Compound	System	Functional	Remark	Adsorption energy E_ads of the reactant (negative = exothermic) [eV]
α-cristobalite SiO2(101) with a single-silanol density of 4.9 nm⁻²	reaction O-SiH(NMe2)2* + NH2 → O-SiH(NMe2)(NMeCH2)* + NH3 (hydrogen abstraction by a radical; following O-H* + SiH(NMe2)3 → O-SiH(NMe2)2* + HNMe2; the grafted Si is bonded to one O of the surface), 1.63 nm² cell	r2SCAN+rVV10	not checked against measurements; no other adsorption site was searched	-0.24